compound & space group & system & functional & result \\
\hline
KLiNb$_2$O$_6$ & R3m & R3m chemical order, 70% hetero-pairs & PBE & density 3.565 g/cm³; mean distance to the nearest neighbour 1.961 Å; lattice constant a 5.754 Å; lattice constant c 31.95 Å \\
ordered Sn$_{0.125}$Si$_{0.375}$Ge$_{0.5}$ & P-4m2 & +0.8% [001] uniaxial strain & PBEsol & calculated band gap 0.2 eV \\